Crystal; Space group; System; Theory; Calculated band gap [eV]; experiment
CsGeI2Br; P4/mmm, No. 123; -; PBEsol; 0.29; -
ordered ZnSe0.5Te0.5; P3m1, No. 156; +1% (0001) biaxial strain; PBEsol; 0.49; unstrained ZnSe0.5Te0.5 (alloy, F-43m): band gap = 2.3 eV
Zr2CoAuSn2; R3m; -; PBE; 0.92; -
InSc2N3; C2/m, No. 12; -0.8% (001) biaxial strain; PBE; 0.80; -